According to DFT-HSE06, boron on the silicon site next to an oxygen antisite on the nitrogen site (BSi–ON) in sinoite (disilicon dinitride oxide) (charge +1, spin 1/2, about C1 symmetry, nucleus: Si with 1 O at 1.61 Å and 3 N at 1.70 to 1.84 Å, 1.84 Å from the atom with the most spin) (remark: the isotropic part lacks core polarization) has a weakest principal silicon-29 hyperfine coupling of 23.3 MHz, a ²⁹Si A-tensor principal component of second-largest magnitude of 23.7 MHz and a silicon-29 hyperfine interaction along the principal axis of strongest coupling of 24.5 MHz. At the DFT-HSE06 level, hafnium on the silicon site next to phosphorus on the silicon site (HfSi–PSi) in beta-silicon nitride (charge 0, spin 1/2, about C1 symmetry, nucleus: Si with 4 N at 1.72 to 1.78 Å, 2.88 Å from the atom with the most spin) (remark: this charge is never the stable one; the isotropic part lacks core polarization) shows a weakest principal silicon-29 hyperfine coupling of 1.00 MHz, a ²⁹Si A-tensor principal component of second-largest magnitude of 1.31 MHz and a silicon-29 hyperfine interaction along the principal axis of strongest coupling of -29.7 MHz. At the DFT-HSE06 level, beryllium on the silicon site next to magnesium on the silicon site (BeSi–MgSi) in 4H-silicon carbide [P63mc, hexagonal] (4H polytype, charge -1, spin 1/2, on the hexagonal site of Si and the hexagonal site of Si, about C1 symmetry, nucleus: Si with 4 C at 1.84 to 1.91 Å, 1.87 Å from the atom with the most spin) (remark: may be spin-contaminated; the isotropic part lacks core polarization) shows a weakest principal silicon-29 hyperfine coupling of 27.8 MHz, a ²⁹Si A-tensor principal component of second-largest magnitude of 33.3 MHz and a silicon-29 hyperfine interaction along the principal axis of strongest coupling of 35.4 MHz. At the DFT-HSE06 level, hafnium on the aluminum site next to silicon on the aluminum site (HfAl–SiAl) in theta-alumina (charge -1, spin 1/2, on the Al site with 4 O at a mean 1.77 Å and the Al site with 6 O at a mean 1.93 Å, about Cs symmetry, nucleus: Si with 4 O at 1.68 to 2.11 Å, part of the defect, 2.63 Å from the atom with the most spin) (remark: the isotropic part lacks core polarization) shows a weakest principal silicon-29 hyperfine coupling of -14.9 MHz, a ²⁹Si A-tensor principal component of second-largest magnitude of -15.0 MHz and a silicon-29 hyperfine interaction along the principal axis of strongest coupling of -18.1 MHz. According to DFT-HSE06, gallium on a lattice site next to platinum on a lattice site (GaSi–PtSi) in diamond cubic silicon [Fd-3m, cubic] (charge 0, spin 1/2, about Cs symmetry, nucleus: Si with 4 Si at 2.35 to 2.36 Å, 3.95 Å from the atom with the most spin, mean of 2 alike) (remark: the isotropic part lacks core polarization) has a weakest principal silicon-29 hyperfine coupling of -18.6 MHz, a ²⁹Si A-tensor principal component of second-largest magnitude of -19.7 MHz and a silicon-29 hyperfine interaction along the principal axis of strongest coupling of -33.7 MHz. At the DFT-HSE06 level, aluminum on the silicon site (AlSi) in zircon-type ZrSiO4 (charge 0, spin 1/2, about Cs symmetry, nucleus: Si with 4 O at 1.62 to 1.64 Å, 3.98 Å from the atom with the most spin) (remark: a lower, rearranged state exists; the isotropic part lacks core polarization) shows a weakest principal silicon-29 hyperfine coupling of 0.73 MHz, a ²⁹Si A-tensor principal component of second-largest magnitude of 1.32 MHz and a silicon-29 hyperfine interaction along the principal axis of strongest coupling of 1.38 MHz. At the DFT-HSE06 level, S on O's site next to a vacancy of Si in α-quartz SiO2 [P3221] (charge -1, spin 1/2, about C1 symmetry, nucleus: Si with 4 O at 1.62 to 1.83 Å and 1 S at 2.26 Å, 2.26 Å from the atom with the most spin) (remark: this charge is never the stable one; the isotropic part lacks core polarization) shows a weakest principal silicon-29 hyperfine coupling of 15.0 MHz, a ²⁹Si A-tensor principal component of second-largest magnitude of 17.7 MHz and a silicon-29 hyperfine interaction along the principal axis of strongest coupling of 18.9 MHz. According to DFT-HSE06, silicon on the hafnium site next to silicon on the hafnium site (SiHf–SiHf) in ferroelectric orthorhombic hafnium oxide (charge +1, spin 1/2, about C1 symmetry, nucleus: Si with 5 O at 1.69 to 1.81 Å, part of the defect, 1.81 Å from the atom with the most spin) (remark: a lower, rearranged state exists; the electron may be partly the host's own; the isotropic part lacks core polarization) has a weakest principal silicon-29 hyperfine coupling of 31.3 MHz, a ²⁹Si A-tensor principal component of second-largest magnitude of 32.3 MHz and a silicon-29 hyperfine interaction along the principal axis of strongest coupling of 33.1 MHz.